{"compound": "CuGaAl", "space_group": "P4/nmm", "system": "(101) surface, 9.9 Å film", "method": "DFT-PBEsol", "specific surface energy [J/m2]": 1.3}
{"compound": "Mg3Y2Au4", "space_group": "P-3m1, trigonal", "system": "(11-20) slab, 9.5 Å thick film", "method": "MS0", "remark": "doubtful: it includes the strain energy of another functional's geometry", "specific surface energy [J/m2]": 1.1}
{"compound": "Pd5Cu4", "space_group": "I4/mmm, tetragonal", "system": "(101) slab, 6.7 Å thick film", "method": "WC", "remark": "doubtful: it includes the strain energy of another functional's geometry", "specific surface energy [J/m2]": 2.0}
{"compound": "PtPd3Au2", "space_group": "P4/mmm", "system": "(110) surface, 11.9 Å film", "method": "EAM (force field)", "specific surface energy [J/m2]": 1.5}
{"compound": "cubic cesium hafnium bromide", "system": "(111) slab, 6.2 Å thick film", "method": "PET-OMAD-S (machine-learned potential)", "specific surface energy [J/m2]": 0.1}
{"compound": "Fe2Co2Ni", "space_group": "R3m, rhombohedral", "system": "(11-20) slab, 3.7 Å thick film", "method": "EAM (force field)", "specific surface energy [J/m2]": 2.0}
{"compound": "CoPt2Ni", "space_group": "I4/mmm", "system": "(100) surface, 3.8 Å film", "method": "DFT-HSE06", "remark": "doubtful: it includes the strain energy of another functional's geometry", "specific surface energy [J/m2]": 2.0}
{"compound": "BaZn2Si2", "space_group": "I4/mmm, tetragonal", "system": "(100) slab, 6.7 Å thick film", "method": "HISS+SOC", "remark": "doubtful: it includes the strain energy of another functional's geometry", "specific surface energy [J/m2]": 0.9}
{"compound": "Pd8AgTe2", "space_group": "C2/m, monoclinic", "system": "(110) slab, 7.8 Å thick film", "method": "DFT-PBEsol", "specific surface energy [J/m2]": 1.4}
{"compound": "TiVO4", "space_group": "C2/m", "system": "(001) surface, 18.5 Å film", "method": "PET-OMat-S (machine-learned potential)", "specific surface energy [J/m2]": 0.7}
{"compound": "ScNi2Al2", "space_group": "P4/nmm, tetragonal", "system": "(100) slab, 3.8 Å thick film", "method": "vdW-DF-cx", "remark": "doubtful: it includes the strain energy of another functional's geometry", "specific surface energy [J/m2]": 1.7}
{"compound": "RuPS", "space_group": "P21/c, monoclinic", "system": "(100) slab, 10.7 Å thick film", "method": "rev-vdW-DF2", "remark": "doubtful: it includes the strain energy of another functional's geometry", "specific surface energy [J/m2]": 1.5}